{"formula": "Co8Ni6Pd3Cu11", "sg": "P4/mmm", "xc": "r2SCAN", "modulus of rigidity (G) [GPa]": 77, "Young's modulus E [GPa]": 203}
{"formula": "Zr6Ta2NbC2N7", "sg": "P63mc, hexagonal", "xc": "r2SCAN", "modulus of rigidity (G) [GPa]": 173, "Young's modulus E [GPa]": 432}
{"formula": "Zr3Fe3BeSi2", "sg": "P-62m, hexagonal", "xc": "r2SCAN", "modulus of rigidity (G) [GPa]": 83, "Young's modulus E [GPa]": 208}
{"formula": "ZrNb3Mn4Si4", "sg": "Pm, monoclinic", "xc": "r2SCAN", "modulus of rigidity (G) [GPa]": 109, "Young's modulus E [GPa]": 265}
{"formula": "TlH3Br4", "sg": "R-3c, rhombohedral", "xc": "r2SCAN+rVV10", "modulus of rigidity (G) [GPa]": 6, "Young's modulus E [GPa]": 16}
{"formula": "MnRu3", "sg": "Pm-3m", "xc": "r2SCAN", "modulus of rigidity (G) [GPa]": 133, "Young's modulus E [GPa]": 331}
{"formula": "ScTaN2", "sg": "P63/mmc, hexagonal", "xc": "r2SCAN", "modulus of rigidity (G) [GPa]": 211, "Young's modulus E [GPa]": 511}
{"formula": "YCr2SiC", "sg": "Cmcm", "xc": "r2SCAN", "modulus of rigidity (G) [GPa]": 78, "Young's modulus E [GPa]": 190}
{"formula": "KSrRhNbO6", "sg": "Fddd, orthorhombic", "xc": "PBEsol", "modulus of rigidity (G) [GPa]": 98, "Young's modulus E [GPa]": 249}
{"formula": "Fr2RaSrBi2", "sg": "P-4m2, tetragonal", "xc": "r2SCAN+rVV10", "modulus of rigidity (G) [GPa]": 5.4, "Young's modulus E [GPa]": 14.4}
{"formula": "KFeO2", "sg": "P212121, orthorhombic", "xc": "r2SCAN+U", "modulus of rigidity (G) [GPa]": 26, "Young's modulus E [GPa]": 68}
{"formula": "AgBI4", "sg": "I-4, tetragonal", "xc": "r2SCAN", "modulus of rigidity (G) [GPa]": 5.6, "Young's modulus E [GPa]": 14.4}
{"formula": "CoSe2", "sg": "Pnma", "xc": "r2SCAN", "modulus of rigidity (G) [GPa]": 49, "Young's modulus E [GPa]": 126}
{"formula": "MnAu", "sg": "P4/mmm", "xc": "r2SCAN", "modulus of rigidity (G) [GPa]": 38, "Young's modulus E [GPa]": 104}
{"formula": "LaYCo2C2", "sg": "P-4m2, tetragonal", "xc": "r2SCAN", "modulus of rigidity (G) [GPa]": 50, "Young's modulus E [GPa]": 133}
{"formula": "Li5SbSe", "sg": "I41md, tetragonal", "xc": "r2SCAN", "modulus of rigidity (G) [GPa]": 24, "Young's modulus E [GPa]": 58}
{"formula": "Na2VI4", "sg": "I41/amd", "xc": "r2SCAN+U+rVV10", "modulus of rigidity (G) [GPa]": 11, "Young's modulus E [GPa]": 27}
{"formula": "Fe2VSi", "sg": "Fm-3m", "xc": "r2SCAN", "modulus of rigidity (G) [GPa]": 132, "Young's modulus E [GPa]": 326}
{"formula": "Tl2BaTe2O8", "sg": "R-3m, rhombohedral", "xc": "r2SCAN", "modulus of rigidity (G) [GPa]": 7, "Young's modulus E [GPa]": 21}
{"formula": "BiOF", "sg": "I-4, tetragonal", "xc": "r2SCAN", "modulus of rigidity (G) [GPa]": 14, "Young's modulus E [GPa]": 37}
{"formula": "ScNi3B", "sg": "Pm-3m, cubic", "xc": "r2SCAN", "modulus of rigidity (G) [GPa]": 38, "Young's modulus E [GPa]": 108}
{"formula": "Sc3Ge", "sg": "P21/m, monoclinic", "xc": "r2SCAN", "modulus of rigidity (G) [GPa]": 37, "Young's modulus E [GPa]": 94}
{"formula": "TiTaMn6", "sg": "Pmm2, orthorhombic", "xc": "r2SCAN", "modulus of rigidity (G) [GPa]": 68, "Young's modulus E [GPa]": 164}
{"formula": "Rb3Y2(AsO4)3", "sg": "C2/c, monoclinic", "xc": "r2SCAN", "modulus of rigidity (G) [GPa]": 35, "Young's modulus E [GPa]": 88}